DFT results

## Y4ScAs5 in I4/m, titanium on the scandium site, 1 in 4
LDA results
remark: doubtful: it includes the strain energy of another functional's geometry
substitution energy E_sub: 1.44 eV